Calculated properties

formula	space group	case	theory	result
Ag2Sc2NpSe6	C2/m	-	r2SCAN+rVV10	electron effective mass 5.60 mₑ
Pd14AuSn	Amm2, no. 38	-	r2SCAN meta-GGA	Fermi-level density of states 1.19 per eV per atom
Y6GaP2Se3	C2/m, no. 12	-	r2SCAN meta-GGA	calculated VBM–CBM gap 0.00 eV
Sc6BiAs2Te3	C2/m, no. 12	-	r2SCAN meta-GGA	ΔHf -1.36 eV per atom
Cs4La3SmSe8	R-3m, no. 166	-	r2SCAN+rVV10	ΔHf -2.08 eV per atom
SrAg2MgF6	P21/c	-	r2SCAN meta-GGA	electron effective mass 0.52 mₑ
CuCm2O4	I4/mmm, no. 139	-	r2SCAN meta-GGA	total moment μ_tot 0.00 μB per formula unit
Rh5PdGa4	P4/mmm, no. 123	-	r2SCAN meta-GGA	L* 78; redness (a*) -1; CIELAB yellow-blue coordinate b* 3; CIELAB chroma C* 3
Fe2Sc2O7	Fd-3m, no. 227	-	r2SCAN+U	ΔHf -2.47 eV per atom
Rb3ScSb2Te6	C2/m, no. 12	-	r2SCAN+rVV10	linear pressure coefficient of Eg 37.7 meV/GPa; calculated ∂Eg/∂(ln V) -1.20 eV; bulk modulus −V(∂P/∂V) 31.8 GPa
YSc2Pd4Al	R-3m, no. 166	-	r2SCAN meta-GGA	plasma frequency 3.52 eV; Fermi-surface rms average of vF 3.88 ×10⁵ m/s; λ × ρ0 16.8 ×10⁻¹⁶ Ω m²; lowest free-carrier plasma energy 3.49 eV; plasma frequency along the direction where it is highest 3.54 eV; ρ × λ (best axis) 16.4 ×10⁻¹⁶ Ω m²
EuAu2Cl8	I422, no. 97	-	r2SCAN+rVV10	calculated VBM–CBM gap 0.00 eV
HfZr2B6	P6/mmm, no. 191	-	r2SCAN meta-GGA	mean Hf Bader volume 11.8 Å3; mean Zr Bader volume 11.7 Å3; mean B Bader volume 9.4 Å3
double perovskite Cs2TlAgCl6	-	-	r2SCAN+rVV10	N(EF) with SOC 0.03 per eV per atom
ScIn3S6	P21/m, no. 11	-	HSE06 hybrid DFT	calculated VBM–CBM gap 2.06 eV
Co2As2O7 (cobalt pyroarsenate)	P-1, no. 2	-	r2SCAN+U	hole effective mass along the a axis 5.0 mₑ
BaZnWF7	P21/c	-	r2SCAN+U	Vzz(Ba) -5.18 ×10²¹ V/m²; ηQ(Ba) 0.91; abs(CQ) for Ba 29.6 MHz; highest zero-field quadrupole resonance frequency of the Ba nuclei 16.7 MHz; Vzz(Zn) -3.86 ×10²¹ V/m²; ηQ(Zn) 0.37
La2Hf2O5S2	I4/mmm, no. 139	-	r2SCAN meta-GGA	bulk modulus K 131 GPa
Nb2Te6I	P21/c, no. 14	-	r2SCAN+rVV10	mean Nb Bader volume 14.9 Å3; mean Te Bader volume 35.1 Å3; mean I Bader volume 40.6 Å3
Ho5Au2Sb	I4/mcm, no. 140	antimony-121 Mössbauer spectra	r2SCAN meta-GGA	Sb isomer shift relative to InSb 1.73 mm/s; e²qQ for Sb 2.44 mm/s; Vzz(Sb) -5.56 ×10²¹ V/m²; ηQ(Sb) 0.00
BaSrMgSi2O7	P21, no. 4	-	r2SCAN meta-GGA	ΔHf -3.23 eV per atom
NbCoZn	P-62m, no. 189	-	r2SCAN meta-GGA	Nb magnetic moment -0.06 Bohr magnetons
LaMgAg	P-62m, no. 189	-	r2SCAN meta-GGA	volume-normalized absorption cross section of a small nanosphere in water (400–700 nm) 26 μm²/μm³; volume-normalized absorption cross section of a small nanosphere in water (700–1350 nm) 5.1 μm²/μm³
La2NiPt3Ge4	P-4m2, no. 115	-	r2SCAN meta-GGA	hyperbolic window width 0.00 eV; mean imaginary part of the interband dielectric function from 800 to 2500 nm 34